α-cristobalite SiO2(101) surface with 4.9 single silanol groups/nm², reaction O-GaEt2* + N2H4 → O-GaEt(NHNH2)* + C2H6 (co-reactant's ligand exchange; following O-H* + GaEt3 → O-GaEt2* + C2H6; the grafted Ga is bonded to one O and one OH of the surface), 1.63 nm² cell | rev-vdW-DF2//r2SCAN+rVV10 (remark: not checked against measurements; includes a rearrangement of the surface) | adsorption energy before reaction (negative if bound) -1.08 eV
clean Ge(111)-2x2, adatom model, reaction GeH3C4H9(g) → GeH2C4H9* + H* (dissociative adsorption; GeH2C4H9 goes to the Ge adatom and H to the Ge rest atom) at an adatom and the nearest rest atom (bare Ge and bare Ge), 1.66 nm² cell | HSE06-D3(BJ)//r2SCAN+rVV10 (remark: not checked against measurements) | adsorption energy before reaction (negative if bound) -0.66 eV | reaction energy (from the separated reactants to the product) -1.49 eV